First-principles data

CsKNa2Te2 (P-3m1)
functional: DFT (LDA)
calculated direct gap Eg,dir: 1.956 eV

thortveitite-type Sc2Si2O7, +1% uniaxial strain parallel to [001]
functional: B1WC
calculated direct gap Eg,dir: 6.288 eV

Mg2Pb2SnS5 (R3m, No. 160), pressurized to 1 GPa
functional: hybrid DFT (HSE06)
calculated direct gap Eg,dir: 1.196 eV

InAlB2P4 (Pmm2, No. 25)
functional: GW (G₀W₀@HSE06)
calculated direct gap Eg,dir: 1.372 eV

CdCN2 (R-3m, No. 166)
functional: evGW0@r²SCAN
calculated direct gap Eg,dir: 4.090 eV

KY2F7 (Cmmm), on the lattice of KSc2F7
functional: hybrid DFT (HSE06)
calculated direct gap Eg,dir: 8.469 eV

Al2Cu2S2TeSe (Cm, No. 8)
functional: DFT-PBEsol
calculated direct gap Eg,dir: 0.159 eV

Mg2Cd4ZnS7 (R3m, No. 160), keeping the Mg2Cd4ZnSe7 lattice
functional: DFT (r2SCAN)
calculated direct gap Eg,dir: 1.609 eV

LiZrPtGa (F-43m, No. 216), (001) plane strained biaxially by +1.5%
functional: DD-PBE0
calculated direct gap Eg,dir: 1.924 eV

Sb2Se2Te (R-3m, No. 166)
functional: rVV10
remark: doubtful: the gap is so narrow that the bands may be crossed or inverted
calculated direct gap Eg,dir: 0.130 eV

BeZnSi2Bi4 (I-4, No. 82)
functional: SCAN0
calculated direct gap Eg,dir: 0.756 eV

KNaLiAs (R3m, No. 160)
functional: DFT (r2SCAN)
calculated direct gap Eg,dir: 0.406 eV